First-principles data

According to revTPSS, trigonal Rh2Ag [#164] has a N(E) within ~0.4 eV of EF of 1.224 states/eV per atom. According to DFT (PBEsol), tetragonal ordered Al0.5Ga0.5N [#115] (2/2 superlattice) has a ρ_calc of 4.743 g/cc, a ⟨dNN⟩ of 1.914 Å, an a-axis lattice constant of 3.141 Å, a cell parameter along the c axis of 8.851 Å, a mean interatomic distance between gallium and its 4 nearest neighbouring atoms of 1.943 Å and a mean interatomic distance between aluminum and its 4 nearest neighbouring atoms of 1.899 Å. At the DFT (r2SCAN) level, wurtzite HgTe [P63mc] shows a ρ_calc of 7.649 g/cc, a ⟨dNN⟩ of 2.848 Å, an a-axis lattice constant of 4.644 Å, a cell parameter along the c axis of 7.629 Å and a mean interatomic distance between mercury and its 4 nearest neighbouring atoms of 2.850 Å. Measurements on HgTe (coloradoite, F-43m) find a density of 8.07 g/cm³ (natural mineral). At the DFT (r2SCAN) level, BaCa2Mg [P4mm] shows a V/N of 42.6 Å3/atom. According to PBEsol+DMFT, RhSi [Pnma] has a calculated energy gap of 0.00 eV. According to PET-OMat-S (machine-learned potential), orthorhombic RuCo [#51] has a V/N of 12.1 Å3/atom. According to DFT (r2SCAN), trigonal CVMo [#164] (4/4 superlattice) has a calculated energy gap of 0.00 eV. In the lab, CVMo (hexagonal) shows a band gap of 0 eV (a metal, no gap). At the DFT (LDA) level, ReWTe4 [P-3m1] (2 + 2 superlattice) (remark: doubtful: it includes the strain energy of another functional's geometry) shows an enthalpy of formation of 0.06 eV per atom. According to mBEEF, orthorhombic SrAg2Al [#63] has a N(E) within ~0.4 eV of EF of 0.490 states/eV per atom. According to OFR2, monoclinic Ta2Pd5Ir5 [#13] (2/2 superlattice) has a N(E) within ~0.4 eV of EF of 0.735 states/eV per atom. At the r2SCAN+SOC level, rhombohedral Ca2La2Zn2Al [#160] (4/4 superlattice) shows a calculated energy gap of 0.00 eV. According to DFT (PBEsol), tetragonal YGe2 [#141] has an enthalpy of formation of -0.60 eV per atom.